Formula; Space group; Case; Theory; Remark; Surface energy [J m-2]
(100)-oriented SrPt2GaGe surface; P4/nmm; 4.3 Å film; hybrid DFT (HSE06); doubtful: it includes the strain energy of another functional's geometry; 0.86
(11-20)-oriented HfAuZn4 surface; P6/mmm; 6.4 Å film; hybrid DFT (HSE06); doubtful: it includes the strain energy of another functional's geometry; 1.28
(101)-oriented La3Cr2N6 surface; I4/mmm; 3.7 Å film; hybrid DFT (HSE06); doubtful: it includes the strain energy of another functional's geometry; 0.85
(100)-oriented Sn2GeSiO8 surface; Imm2; 9.7 Å film; DFT (PBEsol); -; 0.99
(100)-oriented AgIn4 surface; I4/m; 10.3 Å film; hybrid DFT (HSE06); doubtful: it includes the strain energy of another functional's geometry; 0.43
Pd2Ni3; R-3m; (10-11) surface, 4.5 Å film; DFT (r2SCAN); -; 1.98
(11-20)-oriented CoNi3 surface; P-6m2; 7.4 Å film; DFT (PBEsol); -; 2.81
CoAuCuSn3; P-3m1; (10-10) surface, 7.0 Å film; DFT (PBEsol); -; 1.05
(10-10)-oriented FeCo5 surface; P-62m; 14.8 Å film; MACE-MPA-0 (machine-learned potential); -; 2.57
VMoP2; P-3m1; (10-10) surface, 8.1 Å film; DFT (PBEsol); -; 1.95
(10-10)-oriented Ca4RhAg3 surface; R-3m; 7.3 Å film; DFT (r2SCAN); -; 0.77
MgScRhPt; F-43m; (110) surface, 6.7 Å film; DFT (PBEsol); -; 1.63